Calculated properties

When Zr4PdCu3 [Cm] is calculated with r2SCAN, the hyperbolic bandwidth is 0.00 eV and the mean imaginary part of the interband dielectric function from 800 to 2500 nm is 53.